[CCSD(T)//ωB97X-D3(BJ)] dissociative electron ionisation of an isolated SnF2Cl2 molecule into SnF2Cl⁺, atomic chlorine and 2 outgoing electrons (remark: not checked against measurements): thermochemical threshold energy at 0 K = 13.11 eV
[PBEsol] GB diffusion of Pt in fcc Cu, Σ9 (221)[1-10] symmetric tilt boundary (remark: the same calculation in r2SCAN missed its lab check): migration barrier of the pair of substitutional Pt and a vacancy on Cu sites (along [1-10]) = 0.70 eV, migration barrier of the pair of substitutional Pt and a vacancy on Cu sites (along [11-4]) = 0.70 eV, migration barrier of the Pt interstitial or interstitialcy (along [1-10]) = 0.59 eV
[rev-vdW-DF2] *CHCHC(C)O → *CCHC(C)O + *H over Ru(10-15) (remark: not checked against measurements): reaction energy (each species adsorbed separately) = -0.36 eV
[r2SCAN] wurtzite AlN (P63mc), Sn on Al's site: distance from the Sn atom to its nearest neighbour, N (charge -1) = 2.15 Å, displacement of the Sn atom from the lattice site (charge -1) = 0.07 Å
[ωB97M-V/SMD//B3LYP-D4 with 12 explicit outer waters] conversion of aqueous [Zn(NH3)4]²⁺ to [Zn(NH3)5]²⁺ by uptake of one NH3 (remark: this method missed its lab check; the method's mean absolute error on like measurements is 1.8 log units): log10 of the binding constant at 25 °C = 1.2, standard Gibbs energy of reaction at 25 °C = -7.1 kJ/mol
[HSE06] monoclinic (P21/c) ZrO2 with La on 3.12% of the cation sites, Al on 3.12% of the cation sites and compensating vacancies on 1.56% of the O sites, stress-free, one quasi-random Zr30LaAlO63 cell (remark: not checked against measurements): shortest edge of the pseudocubic cell = 5.151 Å, middle edge of the pseudocubic cell = 5.187 Å, longest edge of the pseudocubic cell = 5.334 Å
[r2SCAN+rVV10] oxygen-deficient ZrO2 in the antipolar Pbca phase, with 3.12% of oxygen sites empty and no charge compensation, variable-cell relaxation to zero stress, Zr32O62 supercell: mean Bader charge of Zr = 2.61 e, mean Bader charge of O = -1.35 e
[ωB97M-V//ωB97X-D3(BJ)] the gas-phase dissociation S2Cl2⁺ → SSCl⁺ + Cl, parent molecule: disulfur dichloride (remark: not checked against measurements): dissociation energy at 0 K = 1.94 eV
[HSE06 on r2SCAN geometries] amorphous In-Ga-Zn oxide (In:Ga:Zn = 2:1:1), In atom (bonded to 6 O; 3.95 Å from the defect) at an O vacancy (charge 0; the missing O was bonded to 2 Ga and 1 Zn; nearest metals Zn at 1.5 Å, Ga at 1.6 Å, Ga at 2.3 Å, Ga at 2.5 Å and Ga at 3.4 Å) (remark: such values missed their lab check, which had only other elements; a learned potential made the glass): quadrupole coupling C_Q of ¹¹⁵In = 316 MHz
[B2GP-PLYP-D3(BJ)//ωB97X-D3(BJ)] gaseous Ga(vinyl), name: vinylgallium (remark: not checked against measurements; more diffuse functions might bind the anion more; the ion is at best metastable): adiabatic electron affinity = 0.01 eV, anion vertical detachment energy = 0.03 eV
[PBE0-D3(BJ)//ωB97X-D3(BJ)] metathesis reaction SiH2I2 + SiH2Cl2 → SiHClI2 + SiH3Cl in the gas phase (remark: not checked against measurements): reaction enthalpy at 298 K = 5.7 kJ/mol
[r2SCAN] baddeleyite (ZrO2), molybdenum dopant on a zirconium site (Mo_Zr), charge state +2 (remark: such values missed their lab check): initial-state O 1s binding-energy shift from the perfect crystal (one atom 2.3 Å from the defect's centre) = 0.36 eV, initial-state O 1s binding-energy shift from the perfect crystal (one atom 3.7 Å from the defect's centre) = 0.31 eV, initial-state O 1s binding-energy shift from the perfect crystal (one atom 4.4 Å from the defect's centre) = 0.49 eV
[DD-RSH-CAM] cubic BAs, tungsten dopant on a boron site (W_B) (remark: spin-orbit coupling matters here, and is left out; less sure for a partly filled d or f shell): transition level above valence band (+1/0) = 0.57 eV, transition level below conduction band (+1/0) = 1.22 eV, transition level above valence band (0/-1) = 1.02 eV, transition level below conduction band (0/-1) = 0.77 eV
[ωB97X-D3(BJ)] gaseous Mo(PMe3)2⁻, sextet, anion of: bis(trimethylphosphine)molybdenum (remark: a ground state's spin is unsure; more diffuse functions might bind the anion more; the ion is at best metastable): Mo-P distance (center to ligand) = 2.363 Å, P-Mo-P angle = 97 degrees
[r2SCAN with half a core hole] amorphous In2O3, O atom (neighbours In at 2.04 Å (which has 5 O), In at 2.12 Å (6 O), In at 2.13 Å (5 O); 2.6 Å from the defect) at an O vacancy (charge +2; the missing O was bonded to 4 In; nearest metals In at 2.3 Å, In at 2.5 Å, In at 2.5 Å, In at 2.6 Å and In at 3.1 Å) (remark: such values missed their lab check; a learned potential made the glass): shift of the onset of the O K-edge absorption (relative to the same atom without the defect) = -0.41 eV, shift of the centroid of the O K-edge absorption (relative to the same atom without the defect) = -0.34 eV
[HISS] 4H-SiC (P63mc), sulfur dopant on a carbon site (S_C), hexagonal C site, spin moment 1 μB in charge state +1 and 0 μB in charge state 0: mass-weighted displacement ΔQ between the charge states (+1/0) = 1.20 amu^½ Å, largest displacement of an atom between the charge states (+1/0) = 0.17 Å
[r2SCAN+rVV10] amorphous SiO2 with 4.1×10¹⁴ OH/cm², reaction O-H* + O-Mo(NtBu)2(NMe2)* → (O)2Mo(NtBu)2* + HNMe2 (later ligand exchange; following O-H* + Mo(NtBu)2(NMe2)2 → O-Mo(NtBu)2(NMe2)* + HNMe2; the grafted Mo is bonded to one O of the surface), in-plane supercell area 1.45 nm² (remark: one patch of a glass that a learned potential made): Bader charge of the reacting O atom at the transition state = -1.57 e, Bader charge of the reacting H atom at the transition state = 0.55 e, Bader charge of the reacting Mo atom at the transition state = 2.29 e, Bader charge of the reacting N atom at the transition state = -1.19 e
[optB88-vdW//rev-vdW-DF2] CN on Si/Ti-terminated Ti5Si3(0001) (remark: the same calculation in rev-vdW-DF2 missed its lab check; the program warned about an electronic state): formation energy (against CH4(g), NH3(g) and H2(g)) = 0.23 eV
[transition-state theory on r2SCAN+rVV10] amorphous Ta2O5 with 4.7 OH per nm², reaction OH* + BuPO3H2 → O2P(OH)Bu* + H2O (BuPO3H2 = butylphosphonic acid), 1.27 nm² cell, gas at 10 Pa (remark: this method missed its lab check on sticking probabilities; a higher saddle may lie on the way; a lower path may exist; one patch of a glass that a learned potential made; the slab has a lower form; with estimated vibrations): Arrhenius activation energy of the reaction from the adsorbed state (250 °C) = 0.16 eV, log10 of the prefactor of the reaction from the adsorbed state in s⁻¹ (250 °C) = 13.6, log10 of the rate constant of the reaction from the adsorbed state in s⁻¹ (250 °C) = 12.1, log10 of the reverse rate constant in s⁻¹ (250 °C) = 12.1, log10 of the reaction probability per collision (250 °C) = 0.0
[r2SCAN with HSE06 band edges] wurtzite ZnO (P63mc), hydrogen dopant on an oxygen site (H_O) (remark: this method missed its lab check): highest stable charge = 1 e, lowest stable charge = 0.00 e
[r2SCAN-D4/SMD//B3LYP-D4 with no outer waters] the aqueous conversion of [In(C2HO4)(H2O)6]²⁺ (pentagonal bipyramidal, singlet, ligand bound by 1 carboxyl O, protonated at carboxyl O) to [In(C2HO4)(H2O)5]²⁺ (octahedral, singlet, ligand bound by 1 carboxyl O, protonated at carboxyl O), balanced by liquid water; ligand, in any protonation state: oxalate (remark: not checked against measurements): standard Gibbs energy change at 25 °C = -14.3 kJ/mol
[PBE0-D3(BJ)//ωB97X-D3(BJ)] gaseous BF3(NCMe), name: (acetonitrile)trifluoroboron (remark: not checked against measurements; the double hybrid and the other functionals disagree): vertical ionization energy = 12.74 eV
[LAK] C54 TiSi2 (Fddd), r2SCAN-relaxed structure, a < b < c: mean Fermi velocity = 7.26 ×10⁵ m/s
[r2SCAN+rVV10] P42/nmc polymorph of HfO2 with an overall cation-site Al occupancy of 12.5%, a compensating O-site vacancy fraction of 3.12% and the dopants ordered to fill contiguous cation planes one at a time, perpendicular to the polar polymorph's c axis, variable-cell relaxation to zero stress, Hf28Al4O62 supercell (remark: not checked against measurements; the tetragonal cell is distorted, and is tetragonal only on average): Hill bulk modulus = 159 GPa, Hill shear modulus = 59 GPa
[RPBE//rev-vdW-DF2] POF3* → PF3* + O* on Ir(111) at a PF3 precoverage of 2.9 nm⁻², slab cell with a surface area of 1.03 nm² (remark: any barrier to entering the layer is left out): energy of the transition state relative to the gas-phase reactant = 0.64 eV
[HSE06 on r2SCAN+rVV10 geometries] Pca2₁ ZrO2 with 18.8% Sc on cation sites, compensated by vacancies on 4.69% of O sites, zero stress, one Zr26Sc6O61 SQS supercell, best unconstrained minimum-energy path found for switching 32 f.u. (remark: not checked against measurements; a more distorted form of the stress-free polar phase is lower): switching barrier = 13.9 meV per formula unit
[LC-ωPBE-D3(BJ)/SMD//B3LYP-D4] neutral Si–N hydrolysis of Si(NH2)2F-N(SiH3)2 (Si3N4 cluster model) in water, associative reaction in pure water with 3 more waters included explicitly (remark: this method missed its lab check): Gibbs energy of the fourth transition state relative to the separated reactants (Si-O forms and H transfer, 25 °C) = 34.3 kJ/mol, Gibbs energy of the fourth intermediate relative to the separated reactants (adduct, 25 °C) = -49.1 kJ/mol, Gibbs energy of the fifth intermediate relative to the separated reactants (adduct, 25 °C) = 14.4 kJ/mol, Gibbs energy of the sixth transition state relative to the separated reactants (H transfer, 25 °C) = 20.3 kJ/mol, Gibbs energy of the sixth intermediate relative to the separated reactants (adduct, 25 °C) = 16.8 kJ/mol, Gibbs energy of the product complex relative to the separated reactants (25 °C) = -45.3 kJ/mol
[scalar-relativistic r2SCAN] free pair of neutral indium and mercury atoms, state: lowest found, ratio: interaction energy / unscreened nuclear repulsion energy (remark: not checked against measurements): screening function (0.4 Å apart) = 0.0607, screening function (0.45 Å apart) = 0.0477, screening function (0.5 Å apart) = 0.0383, screening function (0.6 Å apart) = 0.0257, screening function (0.7 Å apart) = 0.0174, screening function (0.8 Å apart) = 0.0118
[HISS] Ga vacancy near the interface of Al2O3 on GaN(0001), 0.8 Å into the GaN from interface 1, the Ga face, (0001), of GaN against Al2O3, at a site bonded to 3 N + 1 O, Fermi level at the VBM of GaN, against α-Ga (remark: one site in one model; includes a wider rearrangement of the stack; not converged with the cell's size; a hybrid's energy for a metal is a doubtful reference; not checked against measurements): formation energy (charge -2) = 11.12 eV, formation energy (charge -3) = 13.84 eV
[RPBE//r2SCAN+rVV10] 2×1-reconstructed Si(001), otherwise H-terminated, reaction SiHCl3(g) → SiHCl2* + Cl* (dissociative adsorption) at neighbouring atoms of two dimers in one row (bare Si and bare Si), in-plane supercell area 2.36 nm² (remark: not checked against measurements): adsorption energy before reaction (negative if bound) = 0.24 eV, reaction energy (from the separated reactants to the product) = -1.81 eV
[r2SCAN+rVV10] a 3-atom Rh cluster on bare CoSi2(111), ending in a Si-Co-Si trilayer, lowest form found, including any reaction with the surface (remark: it reacts with the surface, and a lower structure may well be missing): shortest Rh-Rh distance within the cluster = 2.45 Å, shortest distance to a surface Si atom = 2.23 Å, net Bader charge on the cluster = -1.79 e, net Hirshfeld spin moment on the cluster = 0.0 μB, adhesion energy against the free cluster frozen in this shape (positive if bound) = 13.19 eV
[r2SCAN-D4//PBE0-D3(BJ)] gas-phase reaction Zn(OEt)2 → ZnH(OEt) + MeCHO (remark: not checked against measurements): reaction enthalpy at 298 K = 82.5 kJ/mol